DFT results

Crystal  Case  Method  Remark  Result
asymmetric 35.4° grain boundary (1 -4 1)/(-11 -4 5) (Σ27) in fcc Cu  -  RPBE  not checked against measurements  excess energy of the grain boundary per unit area 0.84 J/m²
Σ21 (541)[-111] symmetric tilt grain boundary in bcc Ta  -  DFT-PBEsol  the same calculation in r2SCAN missed its lab check; may depend on the cell's size  excess energy of the grain boundary per unit area 1.206 J/m²
the (30-31)[1-210] symmetric tilt grain boundary in AlB2-type TiB2  -  DFT-PBEsol  not checked against measurements  excess energy of the grain boundary per unit area 2.863 J/m²
the Σ9 (771)/(-5-57)[1-10] asymmetric tilt grain boundary in fcc Al  -  DFT-r2SCAN  this method missed its lab check  excess energy of the grain boundary per unit area 0.592 J/m²; excess volume per unit area 0.45 Å
Σ19 (331)[1-10] symmetric tilt grain boundary in diamond-cubic Si  -  DFT-HSE06  not checked against measurements  excess energy of the grain boundary per unit area 0.335 J/m²
Σ51 (117)[1-10] symmetric tilt grain boundary in rock-salt ZrN  -  DFT-PBEsol  not checked against measurements  excess energy of the grain boundary per unit area 2.669 J/m²
C11b WSi2 (-9 3 4)/(-5 -1 20) 60° asymmetric grain boundary  -  DFT-PBEsol  not checked against measurements  excess energy of the grain boundary per unit area 1.61 J/m²
Σ37 (610)[001] symmetric tilt grain boundary in CsCl-type NiAl  -  DFT-r2SCAN  not checked against measurements  excess energy of the grain boundary per unit area 1.091 J/m²; excess volume per unit area 0.29 Å
asymmetric GB with boundary planes (-1 3 -2) and (-1 0 1) and misorientation angle 82° in C54-structured TiSi2  axes chosen with a < b < c  RPBE  not checked against measurements; a lower structure may exist  excess energy of the grain boundary per unit area 0.94 J/m²
Σ5 (210)[001] STGB in fcc Ag  -  DFT-PBEsol  the same calculation in r2SCAN missed its lab check  excess energy of the grain boundary per unit area 0.707 J/m²
Σ17 (410)[001] symmetric tilt grain boundary in bcc Mo  -  DFT-r2SCAN  this method missed its lab check  excess energy of the grain boundary per unit area 2.127 J/m²; excess volume per unit area 0.24 Å
Σ33 (441)[1-10] symmetric tilt grain boundary in rock-salt MgO  -  DFT-HSE06  not checked against measurements  excess energy of the grain boundary per unit area 2.216 J/m²
Σ31 (7-32)[11-2] symmetric tilt grain boundary in fcc Rh  -  RPBE  the same calculation in r2SCAN missed its lab check  excess energy of the grain boundary per unit area 1.201 J/m²
(21-32)-twin boundary in A3-structured Ti  -  RPBE  the same calculation in r2SCAN missed its lab check; may depend on the cell's size  excess energy of the grain boundary per unit area 0.744 J/m²
the Σ75 (7-51)[11-2] symmetric tilt grain boundary in rock-salt HfN  -  DFT-r2SCAN  not checked against measurements  excess energy of the grain boundary per unit area 1.876 J/m²; excess volume per unit area 0.74 Å
Σ9 (552)/(-1-12)[1-10] asymmetric tilt grain boundary in bcc Nb  -  DFT-r2SCAN  this method missed its lab check  excess energy of the grain boundary per unit area 1.225 J/m²; excess volume per unit area 0.13 Å
(11-23) twin boundary in WC-type WC  -  DFT-r2SCAN  not checked against measurements  excess energy of the grain boundary per unit area 4.073 J/m²; excess volume per unit area 0.26 Å
Σ5 (210)[001] symmetric tilt grain boundary in diamond-cubic Ge  -  DFT-r2SCAN  not checked against measurements  excess energy of the grain boundary per unit area 0.364 J/m²; excess volume per unit area 0.04 Å
the Σ19 (532)[-111] symmetric tilt grain boundary in fcc Ir  -  DFT-PBEsol  the same calculation in r2SCAN missed its lab check  excess energy of the grain boundary per unit area 1.718 J/m²
Σ3 (110)/(114)[1-10] asymmetric tilt grain boundary in fluorite NiSi2  -  DFT-r2SCAN  not checked against measurements  excess energy of the grain boundary per unit area 0.861 J/m²; excess volume per unit area 0.33 Å
Σ21 (111) twist grain boundary in rock-salt TiN  -  DFT-r2SCAN  not checked against measurements  excess energy of the grain boundary per unit area 1.785 J/m²; excess volume per unit area 0.24 Å
hcp-Ru symmetric tilt GB, GB plane (10-12), tilt axis [1-210]  -  DFT-PBEsol  the same calculation in r2SCAN missed its lab check  excess energy of the grain boundary per unit area 1.016 J/m²
asymmetric (5 -1 2)/(2 -1 -1) GB with 42° misorientation in MnP-type RhSi  -  DFT-r2SCAN  not checked against measurements; a lower structure may exist  excess energy of the grain boundary per unit area 1.16 J/m²
Σ51 (117)[1-10] symmetric tilt grain boundary in rock-salt TiC  -  DFT-PBEsol  not checked against measurements  excess energy of the grain boundary per unit area 2.059 J/m²